hafnon (HfSiO4), V_O-La_Hf complex, charge -2, spin 1/2, about Cs symmetry, nucleus: O with 1 Si at 1.62 Å, 1 Hf at 2.08 Å and 1 La at 2.48 Å, 5.16 Å from the atom with the most spin, mean of 2 alike
functional: DD-PBE0 on HSE06 geometries
¹⁷O isotropic hyperfine coupling constant: -9.15 MHz
¹⁷O dipolar hyperfine coupling T (A∥ = a_iso + 2T): -2.17 MHz
¹⁷O nuclear quadrupole coupling e²Qq/h: -3.98 MHz
spin density integrated over the atom's Voronoi cell: 0.028 electrons

OCCH2CC(O)O on Ir(100)
functional: RPBE//rev-vdW-DF2
remark: the same calculation in rev-vdW-DF2 missed its lab check
E_form (ref. H2O(g), CH4(g), H2(g)): 6.48 eV

4H-SiC (P63mc), O_i-Mg_Si complex, 4H polytype, charge -1, spin 1/2, on the quasi-cubic site of Si, about Cs symmetry, nucleus: O with 1 C at 1.35 Å, 1 Si at 1.63 Å and 1 Mg at 1.94 Å, part of the defect, 1.35 Å from the atom with the most spin
functional: r2SCAN on HSE06 geometries
remark: in a test radical the isotropic part was over 25% off the all-electron value
¹⁷O isotropic hyperfine coupling constant: -35.4 MHz
¹⁷O dipolar hyperfine coupling T (A∥ = a_iso + 2T): -16.0 MHz

H/Si(001)-(2×1) (fully covered apart from the reacting sites), band of the bend of GeH bonded to three Si (2 modes per cell) at the reacting site after the step H2O(g) → OH* + H* (at the two atoms of one dimer (bare Si and bare Ge)), 2.4 nm² cell
functional: rev-vdW-DF2
remark: the product may have lower forms
harmonic vibrational frequency (intensity-weighted average): 536 cm-1

monoclinic HfO2 (P21/c), H_i-Ba_Hf complex, charge 0, spin 1/2, about C1 symmetry, nucleus: Hf with 7 O at 1.98 to 2.35 Å, 2.28 Å from the atom with the most spin
functional: r2SCAN on HSE06 geometries
remark: this charge is never the stable one
spin density integrated over the atom's Voronoi cell: -0.011 electrons

elementary step SiH3CH3* → CH3* + SiH3* on CoSi2(110) with mixed Co/Si termination
functional: optB88-vdW//rev-vdW-DF2
remark: the same calculation in rev-vdW-DF2 missed its lab check; it probably has a faster way to split; only an estimate, as no saddle converged
reaction barrier measured from the adsorbed reactant: 0.71 eV
energy of the activated complex relative to the reactant in the gas phase: 0.35 eV

aqueous Sn(OH)F2-OSn(OH)3 + HF2⁻ reaction (Sn–O cleavage, SnO2 cluster model), 3 further explicit waters, etchant at 1 mol/L, a path on which the metal first binds the new group
functional: ωB97M-V/SMD//B3LYP-D4
remark: this method missed its lab check; includes the metal's uptake of water; the metal may hold too few waters; forms with a further bridge, which can be much lower, were left out
G(reactant complex) − G(separated reactants) at 25 °C: -139.6 kJ mol⁻¹
relative Gibbs energy of TS1 (Sn-F bond forming and H transfer, 25 °C, separated reactants taken as zero): -107.0 kJ mol⁻¹
Gibbs free energy of the first intermediate (bond intact, new non-water ligand on the metal) relative to the separated reactants at 25 °C: -177.1 kJ mol⁻¹
Gibbs energy of the second transition state relative to the separated reactants (Sn-F forms, Sn-O breaks and H transfer, 25 °C): -114.5 kJ/mol
ΔG of the second intermediate vs. separated reactants (bond intact, new ligand other than H2O on the metal, 25 °C): -199.5 kJ mol⁻¹
Gibbs energy of the third transition state relative to the separated reactants (Sn-O forms and Sn-O breaks, 25 °C): -121.4 kJ/mol

non-crystalline La2Si2O7, reaction Si-O + NH3 → Si-NH2 + H-O of one molecule with one Si-O bond, mean over 2 typical bonds
functional: PBE0-D3(BJ) on r2SCAN+rVV10 geometries
remark: barely checked against measurements; a learned potential made the glass; probably about 0.2 eV too low, to judge by coupled cluster on molecules; the search is unsure in glasses with a metal; at some sites the attacked bond doesn't fully break; a higher saddle may lie on the way; includes the molecule's move from another atom, where it may react more easily
reaction barrier measured from the molecule's most stable state beside the bond: 1.88 eV

reaction Cu(hfac)(cod)* → Cu(CF3C(O)CC(CF3)O)(cod)* + H* on Al-terminated θ-CuAl2(001) precovered with 1.6 hfac per nm², 1.83 nm² cell, cod: 1,5-cyclooctadiene, hfac: hexafluoroacetylacetonate
functional: rev-vdW-DF2
remark: the surface itself rearranges; the layer rearranges into a higher form than its reference, and a lower one may exist
C-H bond length in the transition state (breaking bond): 1.72 Å
rigid-slab imaginary frequency at the first-order saddle point, given as a positive number: 952 cm-1
net adsorbate charge at the transition state from Bader analysis: -3.44 e
ZPE(TS) − ZPE(reactant state): -0.23 eV

HfO2:Y (6.25 cat%) in the monoclinic P21/c phase with compensating V_O on 1.56% of sites, clamped to the polar phase's (001) plane at +1% biaxial strain, in its own lowest orientation, one quasi-random Hf30Y2O63 cell
functional: r2SCAN+rVV10
remark: not checked against measurements
energy relative to the polar o-phase (Pca2_1) film: -31.9 meV per formula unit

amorphous In-Zn oxide (In:Zn = 1:3), Zn atom (bonded to 4 O; 3.42 Å from the defect) at interstitial H (charge -1; as a hydroxyl; nearest metals Zn at 2.4 Å, Zn at 2.7 Å, Zn at 2.7 Å, In at 2.8 Å and In at 2.9 Å)
functional: HSE06 on r2SCAN geometries
remark: such values missed their lab check; a learned potential made the glass; it may ionize in a larger cell; metals trap two of the electrons, and in HSE06 such forms are almost never as stable as charge +1; includes a lasting rearrangement of the glass
zinc-67 quadrupolar coupling C_Q: -19.7 MHz

S/ZrN(100) with 19.1 S atoms nm⁻² adsorbed on the originally clean surface, reaction H2S(g) → S(surface) + H2(g), 0.84 nm² cell
functional: RPBE//r2SCAN+rVV10
remark: not checked against measurements; a rebuilt layer, which a real surface needn't reach; the slab may be too thin
avg. reaction energy, zero to current coverage: -0.16 eV

Ni(acac)2/purge/O2/purge/CH3OH/purge recipe for thermal ALD of Ni on Ni(111), doses: 10 Pa for 2 s then 100 Pa for 10 s then 100 Pa for 10 s, with 5 s purges, acac: acetylacetonate
functional: a mean-field microkinetic model on RPBE//rev-vdW-DF2 (worse than guessing on published processes)
remark: this model missed its lab check; the model has no sink for the precursor's carbon, so any that stays limits growth; saturation is unsure, as dense layers rebuild the surface; no growth of Ni, with solid NiO favoured; that may be false, as this functional puts deposition too far uphill
net GPC (Ni, 100 °C): 0.00 atoms/nm²
net GPC (Ni, 200 °C): 0.00 atoms/nm²

amorphous In-Ga-Zn oxide (In:Ga:Zn = 3:1:1), In atom (bonded to 5 O and 1 H; to 6 O without the defect; 1.85 Å from the defect) at an O vacancy with one H 4.0 Å away (charge -1; as H on metal; the missing O was bonded to 2 In and 2 Zn; the metals nearest to the vacant site are Ga at 1.6 Å, In at 1.6 Å, Zn at 2.1 Å, Ga at 3.2 Å and Zn at 3.4 Å)
functional: r²SCAN
remark: not checked against measurements; a learned potential made the glass; it may ionize in a larger cell; metals trap two of the electrons, and in HSE06 such forms are almost never as stable as charge +1; without the cell's charged background, about 0.2 eV higher per unit of positive charge; with the core hole its sign may differ
initial-state ΔBE(In 1s) vs. the In mean in the defect-free film: -0.15 eV
In 1s binding energy shift in the initial-state approximation, relative to the same atom without the defect: -0.14 eV

Si2N2O (Cmc21), Cu on Si's site, net spin 3 μB at charge 0 and 2 μB at charge -1
functional: r²SCAN
remark: such values missed their lab check
full width at half maximum of the emission band at 0 K for electron capture at charge 0: 0.49 eV

amorphous InGaZnO_x (In/Ga/Zn molar ratio 1/3/2), O atom (neighbours Ga at 1.88 Å (which has 4 O), Zn at 1.99 Å (4 O), Zn at 2.08 Å (5 O), Zn at 2.20 Å (4 O); 2.79 Å from the defect) at an O vacancy (charge 0; the missing O was bonded to 2 In and 2 Zn; nearest metals Zn at 1.4 Å, In at 1.8 Å, Zn at 2.3 Å, In at 3.1 Å and Zn at 3.2 Å)
functional: r2SCAN with half a core hole
remark: such values missed their lab check; a learned potential made the glass
defect-induced shift of the same atom's O K-edge onset: 0.12 eV
shift of the intensity-weighted mean energy of the O K-edge absorption vs. the same atom with the defect absent: 0.07 eV